First-principles data

r2SCAN predicts that monoclinic La4NiPt (P2_1/m, no. 11) has an energy above the convex hull of 36 meV atom⁻¹, an atomization energy per atom of 4.88 eV per atom, a DOS at EF of 0.89 per eV per atom, a Sommerfeld parameter γ from the bare DOS at EF of 12.54 mJ/(mol K²), a ρ_calc of 7.61 g cm⁻³ and a DFT+SOC formation energy of -0.524 eV per atom.
r2SCAN gives orthorhombic Ti2Co2Pt (Cmcm, no. 63) a principal component of the electric field gradient at the platinum site of -20.5 ×10²¹ V/m² and a ηQ(Pt) of 0.25.
r2SCAN with HSE06 band edges predicts that a Nb self-interstitial (Nb_{i}) in monoclinic SrNb2O6 (defect formation energy minimized over growth conditions) (remark: further charges may be stable) has a formation energy with the Fermi level at midgap of -4.83 eV.
r2SCAN predicts that monoclinic BaPd(PO4)2 (C2/m, no. 12) has a √⟨u²⟩ per Cartesian component for Ba at 298 K of 0.106 Å, a √⟨u²⟩ per Cartesian component for Pd at 298 K of 0.062 Å, a √⟨u²⟩ per Cartesian component for P at 298 K of 0.068 Å and a √⟨u²⟩ per Cartesian component for O at 298 K of 0.098 Å.